formula & system & method & remark & result \\
\hline
Al₂O₃-on-GaN heterostructure with (0001) substrate orientation & N atom (bonded to 4 Ga at 1.94 to 2.06 Å; 2.3 Å from the defect's centre; 1.4 Å into the GaN from the interface at the Ga face (0001) of GaN) at interstitial H (charge -1; 2.7 Å into the GaN from the interface at the Ga face (0001) of GaN) in a stack & HSE06 ΔSCF & atoms' shifts narrowly missed their lab check; one small model of the interface; the glass has partly ordered & core-level N 1s binding-energy shift (relative to the same atom without the defect) -0.70 eV \\
hydroxylated hexagonal La2O3(0001), with 10.0 OH per nm² & N atom (in C8H20N2OTa; bonded to 2 C and Ta) of the adsorbed product of the step O-Ta(NtBu)(NEt2)2* + H2O → O-Ta(NtBu)(NEt2)(OH)* + HNEt2 (earlier: Ta(NtBu)(NEt2)3 binds at O-H and loses NEt2 as HNEt2), coverage 0.83 per nm² & PBEsol ΔSCF on r²SCAN+rVV10 geometries & not checked against measurements; one of several forms of this termination; the surface is metastable, as it has a lower form; the product may have lower forms; a little less sure, as it converged slowly & core-level N 1s binding-energy shift (relative to N bonded to 2 C and Ta in gaseous Ta(NtBu)(NEt2)3) -1.46 eV \\